Calculated properties

Calculations on polar orthorhombic (Pca21) HfO2 with La on 6.25% of the cation sites, compensating vacancies on 1.56% of the O sites and uncompensated vacancies on 1.56% of the O sites (stress-free, one quasi-random Hf30La2O62 cell, single domain, axis 1 the long one and 3 along the polarization as counted from fluorite) with r²SCAN (remark: not checked against measurements) yield a piezoelectric constant e33 of -1.43 C/m2, a piezoelectric constant e31 of -1.89 C/m2, a piezoelectric constant e32 of -1.58 C/m2, a piezoelectric constant e15 of -0.35 C/m2 and a piezoelectric constant e24 of 0.54 C/m2.

Calculations on gaseous TaF5(AsH3) (name: (arsine)pentafluorotantalum) with ωB97X-D3(BJ) yield a max. bond angle F-Ta-F of 161 deg.

With r²SCAN, we obtain for an added oxygen atom in amorphous WSi2 (in one cell, at the most stable site, with nearby atoms Si 1.68, Si 1.71, W 2.28 Å away, without zero-point energy) (remark: not checked against measurements; the glass itself settled at a site, which makes this unsure; a learned potential made the glass) an E_sol (most stable site, per atom, vs. triplet O2 gas) of -2.78 eV.

With scalar-relativistic r2SCAN, we obtain for an isolated neutral S–La atom pair (lowest-lying state found, rV(r)/(Z_1Z_2) in atomic units) (remark: not checked against measurements; r2SCAN's free La atom has a configuration that isn't the lowest in CCSD(T)) a φ(r = 1.6 Å) of 0.00118, a φ(r = 1.8 Å) of 2.14e-05, a φ(r = 2 Å) of -0.000632 and a φ(r = 2.2 Å) of -0.000970.

Calculations on NO/Ru(0001) with detailed balance with unit sticking on optB88-vdW//rev-vdW-DF2 (remark: the same calculation in rev-vdW-DF2 missed its lab check on binding energies) yield a common logarithm of the desorption rate coefficient k_des in s⁻¹ at 200 °C of -12.5, a common logarithm of the desorption rate coefficient k_des in s⁻¹ at 300 °C of -7.5 and a common logarithm of the desorption rate coefficient k_des in s⁻¹ at 400 °C of -3.9.

Calculations on the reaction N-SiH2(NEt2)* + H → N-SiH(NEt2)* + H2 (hydrogen abstraction by a radical; following N-H* + SiH2(NEt2)2 → N-SiH2(NEt2)* + HNEt2; the grafted Si is bonded to one NH of the surface) on (0001)-oriented beta-Si3N4 with surface concentrations of 6.0 NH2/nm2 and 6.0 NH/nm2 (in-plane supercell area of 1.50 nm²) with HSE06-D3(BJ)//r2SCAN+rVV10 with a CCSD(T) cluster correction (remark: not checked against measurements; no saddle was found) yield an effective barrier with desorption included (largest climb from any state to a later one along the reaction path) of 0.07 eV.

With r2SCAN+rVV10, we obtain for Mo at an interstitial site in GeAsSe (Pnna) (remark: this charge state isn't settled) a nearest-neighbour distance dNN of Mo (neighbour: Ge), charge -3 of 2.46 angstrom and a nearest-neighbour distance dNN of Mo (neighbour: Ge), charge -4 of 2.47 angstrom.

With r2SCAN+rVV10, we obtain for molybdenum (100) surface, bare before adsorption, with 1.3 × 10¹⁴ Cl atoms/cm² adsorbed (surface area of 0.79 nm² per cell) (remark: a rebuilt layer, which a real surface needn't reach; r2SCAN+rVV10's magnetism here may be an artefact) a number of broken back bonds per cell of 2.

With HSE06, we obtain for Ga substituting for Dy in bixbyite dysprosium oxide (8a site, CN = 6 (O), d_avg = 2.28 Å) (remark: the carriers may be the host's own; a charge may not be stable; a further charge may be stable) a highest stable charge state of 2 e.

With ωB97X-D3(BJ), we obtain for gaseous YMe3⁺ (doublet, cation of: trimethylyttrium) a q_Hirshfeld(Y) of 1.08 e, a Hirshfeld charge q of the least positively charged methyl ligand of -0.18 e, a most positive Hirshfeld partial charge among the CH3 ligands of 0.29 e, an integrated spin density on the Y atom (Hirshfeld partitioning) of 0.14, a lowest methyl ligand spin population (Hirshfeld) of 0.00 and a highest Hirshfeld spin density on any one methyl ligand of 0.85.

With rev-vdW-DF2 on r2SCAN+rVV10 geometries, we obtain for one HCl molecule in methylated silica glass (SiCOH) with three Si atoms per methyl group (simulation cell Si30C10O55H30) (at the bottleneck of one simulation cell, centered 1.13 Å from the nearest atom of the unperturbed glass, shortest guest–host contact H···O 1.73 Å) (remark: not checked against measurements; the glass is a bond-switching model; the top is approximate, as no saddle converged) an overall permeation barrier along the optimal minimum-energy path (MEP) through the glass, referenced to the isolated gas species of 0.40 eV and an Ea for diffusion (highest transition state on the easiest route through the glass vs. the most stable site) of 0.82 eV.

With r2SCAN on r2SCAN+rVV10 geometries, we obtain for a surface O atom (bonded to H and Si, and to P of the adsorbate; donating an H bond to O; level with the adsorbate-free surface's top heavy atom) beside intact adsorbed PF5 on α-cristobalite SiO2 (101) with silanol number αOH = 4.9 nm⁻² (single silanols) (adsorbed at an areal density of 0.61/nm²) (remark: at best metastable, as a reacted form is lower) a Bader effective charge of oxygen in the ground state of -1.48 e and a Bader charge on core-ionised O, counting the hole's positive charge of -0.93 e.

Calculations on the reaction HfCp(NMe2)3 → C11H22HfN3* + H* (by C-H scission; HfCp(NMe2)3 = (cyclopentadienyl)tris(dimethylamido)hafnium) at a full inhibitor layer of HCOOH (bound by HCOOH → CHO2* + ½ H2; 6.7 per nm²) on bare Cu(111) (1.48 nm² cell) with rev-vdW-DF2//r2SCAN+rVV10 (remark: not checked against measurements; an unconfirmed saddle; the inhibitors move aside, over an unknown barrier) yield a ΔETS (vs. separated reactants) of -0.12 eV, an activation barrier relative to the adsorbed state of 0.72 eV and a change in transition-state energy due to the inhibitor (inhibited − uninhibited, most favorable site on each) of 0.22 eV.

Calculations on aqueous B-O scission with HF as the etching species (B(OH)2-OB(OH)2 cluster for B2O3) (3 added explicit waters, c(etchant) = 1 mol/L, along the associative path) with ωB97M-V/SMD//B3LYP-D4 (remark: this method missed its lab check) yield an electronic energy change from the isolated reactants to the product complex of -43.6 kJ/mol.

Calculations on interstitial H near the interface of SiO2 on the polar faces of 4H-SiC (2.0 Å into the amorphous SiO2 from interface 2, the C face, (000-1), of 4H-SiC against SiO2, bonded to 1 O at charge +1, bonded to 1 C at charge -1) with HISS (remark: one site in one model; the H stays a proton, with its electrons on the stack's own atoms; its depth differs with its charge; the same calculation in HSE06 missed its lab check) yield a Hubbard U of the defect level, U_eff, with q = 0 as the middle charge state of 0.05 eV.

Calculations on the reaction MoCl4* + H2 → MoHCl3* + HCl on Si(100)-(2×1), with one H on each dimer atom, carrying the product of Si-H* + MoCl5 → Si-MoCl4* + HCl (A = 1.18 nm² per cell) with HSE06-D3(BJ)//r2SCAN+rVV10 with a CCSD(T) cluster correction (remark: not checked against measurements) yield a ΔETS (vs. separated reactants) of 0.81 eV, a ΔE, separated reactants → adsorbed products of 0.53 eV, a net reaction energy with reactants and products at infinite separation of 0.72 eV and a reaction energy for desorption of the gaseous product of 0.19 eV.

With rev-vdW-DF2//r2SCAN+rVV10, we obtain for the etch step *Hf + *OH + HF(g) → *Hf-F + H2O(g) (HF turning OH into H2O; once the site has reacted with 1 HF) on clean (-111)-oriented slab of monoclinic HfO2 (surface area of 1.31 nm² per cell) (remark: not checked against measurements; no saddle was found; the barrier from the intact adsorbed state is unknown) an overall activation energy with desorption included, taken as the largest climb from any state to a later one of 0.71 eV.

With CCSD(T)//ωB97X-D3(BJ), we obtain for the gas-phase dissociative electron attachment e⁻ + BMe(OtBu) → BMe + OtBu⁻ (remark: not checked against measurements) a 0 K thermochemical threshold energy of 2.79 eV.

Calculations on AlMe3 adsorbed on bare α-Al2O3(0001) (adsorbed without dissociation, 0.73/nm²) with ωB97M-V//r2SCAN+rVV10 (remark: not checked against measurements; counts from the monomer, though the vapour can be largely dimers; at best metastable, as a reacted form is lower in r2SCAN+rVV10) yield an adsorption energy, negative when adsorption is favourable of -3.85 eV.

Calculations on the ligand redistribution MoO2Br2(g) + SiH2Cl2(g) → MoH(O)2Br(g) + SiHBrCl2(g) with ωB97X-D3(BJ) yield a new Mo–H bond length in the first product of 1.70 angstrom, a Mayer's bond order for the new molybdenum-hydrogen bond in the first-listed product of 0.93, a Hirshfeld charge of Mo in the first product of 0.83 e, a Si-Br bond length in the second product (bond formed by the reaction) of 2.19 angstrom, a second-product Mayer bond order for the newly created Si–Br bond of 1.21 and a Hirshfeld (stockholder) charge on the second product's Si atom of 0.33 e.

With r²SCAN, we obtain for an In atom (with a share of the trapped electrons; neighbours O at 2.16, 2.18, 2.18 and 2.25 Å; nearest metal In at 2.89 Å; 2.48 Å from the defect) at an O vacancy holding one H (charge -1; as H on metal; the missing O was bonded to 1 In and 2 Ga; nearest metals Ga at 1.7 Å, Ga at 1.8 Å, In at 2.5 Å, Ga at 3.4 Å and Zn at 3.4 Å) in InGaZnO4 (amorphous, quench rate = 270 K/ps) (remark: such values missed their lab check, which had only other elements; a learned potential made the glass; metals trap two of the electrons, and in HSE06 such forms are almost never as stable as charge +1; includes a lasting rearrangement of the glass) a ¹¹⁵In quadrupolar coupling constant C_Q of -157 MHz and a quadrupolar asymmetry parameter ηQ of 0.73.

Calculations on a free-standing Hf0.5Zr0.5O2 slab (parent phase: monoclinic P21/c, orientation: (-111), cation layers: 6) (Hf and Zr in alternate planes, bare, doped with 2 N for O and 1 O vacancy per 44 Å² cell, dopants in the outermost cation layer) with r2SCAN+rVV10 (remark: not checked against measurements; the k-mesh can miss a band edge) yield an ionisation potential of the dopant-side surface of 5.87 eV, an E_vac − E_VBM at the far surface of 6.80 eV, a χ (dopant-side surface) of 2.04 eV, an electron affinity (EA) at the face farther from the dopants of 2.97 eV and a calculated energy band gap (counting any surface states) of 3.83 eV.

Calculations on an O atom (bonded to 1 In and 2 Ga; 3.45 Å from the defect) at an O vacancy (charge 0; the missing O was bonded to 1 In and 2 Ga; nearest metals Ga at 1.6 Å, Ga at 1.9 Å, In at 2.0 Å, Ga at 3.2 Å and In at 3.2 Å) in amorphous indium gallium oxide with an atomic In:Ga ratio of 3:1 with LAK on r2SCAN geometries (remark: such values missed their lab check; a learned potential made the glass) yield a nuclear quadrupole coupling constant C_Q of ¹⁷O of 5.71 MHz.

With RPBE, we obtain for magnesium oxide (MgO) (Fm-3m) (fully relaxed (111)[1-10] shear deformation) (remark: the same calculation in r2SCAN missed its lab check; in r2SCAN an instability sets in before the peak) an ideal shear strength τ_max (first peak of true stress vs. strain) of 13.8 GPa.

Calculations on an O atom (bonded to 3 In; 3.38 Å from the defect) at interstitial H (charge +1; as a hydroxyl; nearest metals Ga at 2.4 Å, In at 2.6 Å, In at 2.6 Å, Zn at 2.7 Å and In at 2.8 Å) in amorphous In-Ga-Zn oxide (In:Ga:Zn = 3:1:2) with LAK on r2SCAN geometries (remark: such values missed their lab check; a learned potential made the glass) yield a nuclear quadrupole coupling constant C_Q of ¹⁷O of 5.32 MHz.

With r2SCAN-D4//ωB97X-D3(BJ), we obtain for gas-phase negative ion formation via e⁻ + InF3(CO) → InF2(CO) + F⁻ (remark: not checked against measurements) a 0 K thermochemical threshold energy of 1.25 eV.

With r²SCAN, we obtain for an O atom (bonded to 3 In and 1 Zn; 3.79 Å from the defect) at an O vacancy (charge +2; the missing O was bonded to 1 In, 1 Ga and 1 Zn; nearest metals Zn at 2.1 Å, Ga at 2.4 Å, In at 2.5 Å, In at 3.0 Å and Zn at 3.0 Å) in amorphous indium gallium zinc oxide with an atomic ratio of In:Ga:Zn = 4:2:3 (remark: such values missed their lab check; a learned potential made the glass) a nuclear quadrupole coupling constant C_Q of ¹⁷O of 3.94 MHz and a quadrupolar asymmetry parameter ηQ of 0.23.

Calculations on YPd3S4 (Pm-3n) (r²SCAN geometry) with r2SCAN + SOC yield a ρ₀λ product (constant mean free path approximation) of 29.2 ×10⁻¹⁶ Ω m².

Calculations on gaseous Rh(thd)(CO)2⁻ (doublet, anion of: dicarbonyl(2,2,6,6-tetramethyl-3,5-heptanedionato)rhodium) with ωB97X-D3(BJ) yield a distance between the central Rh atom and a coordinating O atom of 2.249 angstrom, a distance between the central Rh atom and a coordinating C atom of 1.846 angstrom, an angle between two Rh–C bonds of 93 deg, a smallest ∠(C–Rh–O) of 97 deg, a largest angle subtended at Rh by C and O of 159 deg and an angle between two Rh–O bonds of 79 deg.

With r2SCAN-D4//ωB97X-D3(BJ), we obtain for gaseous SeH(SiH3) (name: hydrido(silyl)selenium) (remark: not checked against measurements) a vertical ionization energy of 9.32 eV and an AIE of 9.12 eV.

Calculations on intact adsorbed NMe3 on (111)-oriented CoSi2 with a bare surface ending in the atomic planes Si, Co, Si (adsorbed at an areal density of 0.91/nm²) with r2SCAN on r2SCAN+rVV10 geometries yield an adsorbate-modified work function of 3.95 eV.

With r²SCAN, we obtain for a Ga atom (bonded to 4 O; 2.43 Å from the defect) at interstitial H (charge +1; as a hydroxyl; nearest metals Zn at 2.3 Å, Ga at 2.4 Å, Zn at 2.9 Å, Zn at 3.0 Å and In at 3.0 Å) in amorphous indium gallium zinc oxide with an atomic ratio of In:Ga:Zn = 2:1:1 (remark: not checked against measurements; a learned potential made the glass; the structure isn't a minimum in HSE06; without the cell's charged background, about 0.2 eV higher per unit of positive charge; with the core hole its sign may differ) an initial-state Ga 1s core-level binding energy shift relative to the Ga average in the defect-free film of -0.14 eV and an initial-state Ga 1s core-level binding energy shift relative to the same atom in the defect-free structure of 0.06 eV.